{"formula": "tetragonal LaY4Al", "sg": "P4/mmm", "xc": "r2SCAN", "plasma frequency [eV]": 2.31, "rms Fermi velocity [×10⁵ m/s]": 3.01, "resistivity times mean free path [×10⁻¹⁶ Ω m²]": 30.3, "lowest plasma frequency [eV]": 1.39, "highest plasma frequency [eV]": 2.65, "resistivity times mean free path along best axis [×10⁻¹⁶ Ω m²]": 23.7}
{"formula": "rhombohedral Rh2Te3", "sg": "R-3c", "xc": "r2SCAN", "plasma frequency [eV]": 1.97, "rms Fermi velocity [×10⁵ m/s]": 3.35, "resistivity times mean free path [×10⁻¹⁶ Ω m²]": 45.0, "lowest plasma frequency [eV]": 1.96, "highest plasma frequency [eV]": 1.97, "resistivity times mean free path along best axis [×10⁻¹⁶ Ω m²]": 44.9}
{"formula": "hexagonal Hf4AlC2Sb", "sg": "P-6m2", "xc": "r2SCAN", "plasma frequency [eV]": 4.21, "rms Fermi velocity [×10⁵ m/s]": 6.34, "resistivity times mean free path [×10⁻¹⁶ Ω m²]": 18.0, "lowest plasma frequency [eV]": 1.85, "highest plasma frequency [eV]": 4.99, "resistivity times mean free path along best axis [×10⁻¹⁶ Ω m²]": 13.0}
{"formula": "orthorhombic ordered Sr0.5Ca0.5Cu5", "sg": "Pmmm", "xc": "r2SCAN", "plasma frequency [eV]": 5.67, "rms Fermi velocity [×10⁵ m/s]": 6.99, "resistivity times mean free path [×10⁻¹⁶ Ω m²]": 11.6, "lowest plasma frequency [eV]": 4.70, "highest plasma frequency [eV]": 7.15, "resistivity times mean free path along best axis [×10⁻¹⁶ Ω m²]": 7.81}
{"formula": "tetragonal BaAg4Sb3", "sg": "P4/mmm", "xc": "r²SCAN+rVV10", "plasma frequency [eV]": 3.59, "rms Fermi velocity [×10⁵ m/s]": 6.67, "resistivity times mean free path [×10⁻¹⁶ Ω m²]": 26.4}
{"formula": "cubic SrTl3", "sg": "Pm-3m", "xc": "r2SCAN", "plasma frequency [eV]": 7.16, "rms Fermi velocity [×10⁵ m/s]": 10.4, "resistivity times mean free path [×10⁻¹⁶ Ω m²]": 10.2}
{"formula": "tetragonal Ba2RhPt3Ga4", "sg": "P-4m2", "xc": "r2SCAN", "plasma frequency [eV]": 3.63, "rms Fermi velocity [×10⁵ m/s]": 5.22, "resistivity times mean free path [×10⁻¹⁶ Ω m²]": 20.5, "lowest plasma frequency [eV]": 2.77, "highest plasma frequency [eV]": 3.98, "resistivity times mean free path along best axis [×10⁻¹⁶ Ω m²]": 16.5}
{"formula": "monoclinic Sc3Ir2Si4", "sg": "C2/m", "xc": "r2SCAN", "plasma frequency [eV]": 2.82, "rms Fermi velocity [×10⁵ m/s]": 3.26, "resistivity times mean free path [×10⁻¹⁶ Ω m²]": 21.8, "lowest plasma frequency [eV]": 1.95, "highest plasma frequency [eV]": 3.29, "resistivity times mean free path along best axis [×10⁻¹⁶ Ω m²]": 17.5}